{"formula": "Al3 As5 B2", "sg": "I-4m2, No. 119", "xc": "r2SCAN meta-GGA", "cell parameter a [angstrom]": 3.727, "unit-cell parameter c [angstrom]": 27.32}
{"formula": "TiPtSTe3", "sg": "P3m1", "case": "P substituting for S, 1 in 4", "xc": "SevenNet-0 (machine-learned potential)", "remark": "doubtful: it includes the strain energy of another functional's geometry", "substitutional energy [eV]": 1.23}
{"formula": "Cu2 Ge1 Se2 Te1", "sg": "Imm2, No. 44", "case": "(010) facet, 11.9 Å thick film", "xc": "PET-MAD-S 1.6 (machine-learned potential)", "surface energy σ [J/m²]": 0.36}
{"formula": "ordered Hf0.25Zr0.75Zn2", "sg": "P3m1, No. 156", "case": "neutral zinc monovacancy (site 1 of 4), supercell size: 36 atoms", "xc": "r2SCAN meta-GGA", "N(E) within ~0.4 eV of EF [states/eV per atom]": 0.919}